Simulation summary

SevenNet-0 (machine-learned potential) gives Ti2WMoSi4 [Pmm2] an enthalpy of formation of -0.5 eV per atom.
DFT (PBEsol) gives AlGaSb2 [P-4m2] a GH of 29.97 GPa, a Young's modulus E in the Hill approximation of 75.69 GPa, an excess enthalpy over a mechanical mixture of F-43m GaSb and F-43m AlSb of 4.151 meV per atom, a νH of 0.263, a speed of sound (longitudinal, polycrystalline) of 4.369 km/s and a transverse acoustic velocity vT in polycrystalline form of 2.479 km/s.
r2SCAN meta-GGA predicts that a neutral I interstitial in marshite (copper monoiodide) (in the iodine-rich limit, using a cell of 32 atoms) has an energy of formation of 2.5 eV.
DFT (PBEsol) predicts that HfSn3O8 [C2/m] has a calculated density of 7.486 g cm⁻³, an average nearest-neighbor distance of 2.062 Å, a cell parameter a of 9.563 Å, a unit-cell parameter b of 6.427 Å, a lattice constant c of 4.783 Å and a lattice parameter β (conventional cell) of 90.17 °.
TPSS gives Sc incorporated on the Ca sublattice in CaHgGeSb2 [P-6m2] (1 of 6 replaced) a density of states within about 0.4 eV of the Fermi energy of 0.455 states/eV per atom.
DFT (PBEsol) predicts that the (11-20) face of Be2YTaSi2 [P-3m1] (5.6 Å thick film) has an average nearest-neighbor distance of 2.390 Å, a slab thickness between the outermost nuclei of 4.040 Å and a smallest interatomic separation of 2.232 Å.
DFT (PBEsol) gives Pb incorporated on the Sn sublattice in SnTe (stannous telluride) [I4/mmm] (doped at 1 in 16, biaxially strained by +1% in the (001) plane) a cell parameter a of 4.485 Å, a lattice constant c of 6.287 Å, an average distance from the impurity site to the 6 nearest atoms of 3.198 Å and a volume change per atom of 0.271 %.
DFT (PBEsol) gives the (110) face of β1-NiZn [P4/mmm] (9.4 Å thick film) an E_vac − EF of 4.6 eV.